Computed values

formula; system; functional; remark; result
gaseous CoCp(vtms); name: (cyclopentadienyl)(vinyltrimethylsilane)cobalt; ωB97M-V//ωB97X-D3(BJ); a ground state's spin is unsure; cation energy change on optimisation from the neutral molecule's geometry -0.69 eV
gaseous La(OH)(OEt)2; name: diethoxo(hydroxo)lanthanum; ωB97M-V//ωB97X-D3(BJ); -; "cation energy change on optimisation from the neutral molecule's geometry -0.91 eV; energy change of the anion on relaxation from the neutral geometry -0.04 eV"
gaseous Co(vtms)(CO)(NO); name: carbonyl(nitrosyl)(vinyltrimethylsilane)cobalt; ωB97M-V//ωB97X-D3(BJ); spin-contaminated; "energy change on relaxation and rearrangement of the cation after vertical ionization -0.43 eV; energy change of the anion on relaxation from the neutral geometry -0.31 eV"